At the r2SCAN level, CaPdAlSi2 (I-4m2) shows a cell length a of 4.082 Å, a lattice constant c of 10.53 Å, a density ρ of 4.347 g/cc and a mean nearest-neighbor separation of 2.566 Å.